Calculated properties

Formula, Space group, Case, Method, Remark, Substitutional energy [eV]
InGa5N5Sb, "P3m1, No. 156", "As_N (site 3 of 5), 1 in 15", HSE06, -, 1.0
NbRh, "P4/mmm, No. 123", "Ta_Rh, 1 in 16", r2SCAN, doubtful, 1.3
ScZr5Zn4, P4/mmm, "Hg substituting for Zn (site 1 of 2), 1 in 16", r2SCAN, -, 0.3
La2Rh4Ge3Si, "P-4m2, No. 115", "Au_Rh (site 1 of 3), 1 in 16", PBEsol, -, 1.0
PtNi5Ga2, "I4/mmm, No. 139", "Cu_Pt, 1 in 4", r2SCAN, -, 0.6
stannite-type copper zinc germanium selenide, -, "Ga_Zn, 1 in 4", PBEsol, -, 0.4
WAl4, Cm, "In substituting for Al (site 2 of 7), 1 in 24", optB88-vdW, doubtful: it includes the strain energy of another functional's geometry, 1.2
Zr4RuAlC2, "P-6m2, No. 187", "Ge_C, 1 in 8", AM05, doubtful: it includes the strain energy of another functional's geometry, 2.9
MgLaNi2P2, P-3m1, "Al substituting for Mg, 1 in 4", MACE-MPA-0 (machine-learned potential), -, 0.1
Mo4SSe2Te5, Cm, "N substituting for Se (site 2 of 2), 1 in 4", SevenNet-0 (machine-learned potential), doubtful: it includes the strain energy of another functional's geometry, 1.5
TaWMo2Se8, "P-6m2, No. 187", "Cr_Mo, 1 in 6", PBEsol, doubtful: it includes the strain energy of another functional's geometry, 0.8
MgPd2Ga, "P4/mmm, No. 123", "Zn_Ga, 1 in 8", r2SCAN, -, 0.1
NiAs-type AlAs, -, "Bi substituting for Al, 1 in 18", r2SCAN, -, 2.0
Ga2Al2P3Sb, "Pm, No. 6", "Hg_Ga (next to 3 P and 1 Sb), 1 in 8", PET-OMat-S (machine-learned potential), -, 1.3
La3Pd5Si, C2/m, "Cu substituting for Pd (12-fold site), 1 in 20", SCAN+rVV10, doubtful: it includes the strain energy of another functional's geometry, 1.2
Cs2NbClI5, "I4mm, No. 107", "Te_Cl, 1 in 4", WC, doubtful: it includes the strain energy of another functional's geometry, 1.7